First-principles data

r²SCAN+rVV10 gives Tl2Ti2O7 in Fd-3m a calculated energy gap of 0.00 eV.
r²SCAN+rVV10 gives Sr4SbCl5 in Immm a calculated energy gap of 1.56 eV.
DFT-HSE06 gives aluminium oxybromide in Pca21 a calculated energy gap of 4.38 eV.
DFT-HSE06 gives YAlF6 in R-3 a calculated energy gap of 10.21 eV.
DFT-r2SCAN gives TlLaTeSe in P3m1 a calculated energy gap of 1.20 eV.
HSE06+D3 gives CuGaI2 in P-3m1 a calculated energy gap of 2.04 eV.
DFT-HSE06 gives Cs2HfO3 in Cmcm a calculated energy gap of 5.38 eV.
r²SCAN+rVV10 predicts that Ba2RuH6 in Fm-3m has a calculated energy gap of 2.11 eV.
DFT-HSE06 gives Al3IrO6 in R3 a calculated energy gap of 4.71 eV.
DD-RSH-CAM with spin-orbit coupling gives InCl in Cmcm a calculated energy gap of 1.58 eV.
DFT-HSE06 gives cesium silver indium chloride double perovskite in Fm-3m a calculated energy gap of 2.37 eV.
DFT-HSE06 gives TlGaF6 in Pmmm a calculated energy gap of 3.52 eV.